Computed values

Q: What does r²SCAN give for Fe₂Na₃Se₄ (space group Pnma, no. 62)?
A: The electron effective mass is 8.10 m_e.